DFT-PBE gives Au substituting for Pt in Ti2Pt2GeSi [P-4m2] (1 in 16) (remark: doubtful: the moment doesn't fit the electron count, so bands are partly filled on this k-mesh) a net spin moment of the cell of 0.776 μB and a largest spin moment on one atom of 0.099 μB.